{"compound": "Sr3Sn2O7", "space_group": "Cmc21", "method": "G0W0 from r2SCAN (with r2SCAN's spin-orbit coupling added)", "calculated lowest direct G₀W₀ quasiparticle gap including SOC [eV]": 4.89, "calculated offset of the smallest direct gap above the band gap in G0W0 with SOC [eV]": 0.18}
{"compound": "zinc-blende magnesium telluride", "method": "G0W0 from r2SCAN (with r2SCAN's spin-orbit coupling added)", "calculated lowest direct G₀W₀ quasiparticle gap including SOC [eV]": 3.87, "calculated offset of the smallest direct gap above the band gap in G0W0 with SOC [eV]": 0.00}